ordered Sn$_{0.5}$Si$_{0.5}$O$_2$ in Cmmm, orthorhombic
functional: mBJ
computed electronic band gap: 3.94 eV

PbHg2ZnTe4 in P-4m2
functional: HISS+SOC
computed electronic band gap: 0.67 eV

ordered In$_{0.6}$Ga$_{0.4}$P$_{0.8}$Sb$_{0.2}$ in R3m, rhombohedral, biaxially strained by +1.6% in the (0001) plane
functional: PBEsol
computed electronic band gap: 0.00 eV

TiTa3Si2 in Fmm2, +0.5% biaxial strain in the (001) plane
functional: PBEsol
computed electronic band gap: 0.00 eV

Bi3AsSe6 in R3m
functional: optB86b-vdW
computed electronic band gap: 0.20 eV

Hg6ZnS2Se5 in R3m, +1.12% shear strain between [0001] and [1-100]
functional: LDA
computed electronic band gap: 0.00 eV

SbRuO3 in R3c, on the lattice of SbCrO3
functional: HISS
computed electronic band gap: 0.00 eV

NbMoSeTe$_3$ in P3m1, trigonal, biaxially strained by -1.5% in the (0001) plane
functional: HSE06
computed electronic band gap: 0.00 eV

B1 AlN, -3% biaxial strain parallel to (110), zero out-of-plane strain
functional: B1WC
computed electronic band gap: 5.63 eV
measured: unstrained AlN (phase not stated): band gap = 6.2 eV (298 K, second group's measurement, ±0.1 eV, optical absorption)

Br$_2$ICl in C2/m, monoclinic, +3% biaxial strain parallel to (001), zero out-of-plane strain
functional: HSE06+D3
computed electronic band gap: 2.28 eV

Mo$_2$Pb$_3$Sb in Fmm2, orthorhombic
functional: HSE06
computed electronic band gap: 0.00 eV

Si5GeSn4 in I-4m2, at 4 GPa
functional: HSE06
computed electronic band gap: 0.76 eV

HfPt in P4/nmm, tetragonal
functional: HISS
computed electronic band gap: 0.00 eV

Cu$_2$GaZn$_3$ in P$\bar{4}$m2, tetragonal
functional: r2SCAN+rVV10
computed electronic band gap: 0.00 eV

ZrZn$_5$ in Cmmm, orthorhombic
functional: LDA+SOC
computed electronic band gap: 0.00 eV

SmAg2In in I4/mmm
functional: HISS
computed electronic band gap: 0.00 eV